| Compound | Space group | Case | Method | Magnetic moment [μ_B/atom] |
|---|---|---|---|---|
| V2SSe3 | Pmn21, no. 31 | (001) plane strained biaxially by +3% | HSE06 | 0.39 |
| Fe2YC6 | P6/mmm, no. 191 | using the YFe2O6 cell parameters | SCAN+rVV10 | 0.63 |
| Co3Fe3Mn | Fmm2, no. 42 | under uniaxial strain of +2.4% in the [010] direction | r2SCAN+rVV10 | 2.48 |
| Co5Mg2O7 | Imm2, no. 44 | - | PBEsol | 1.06 |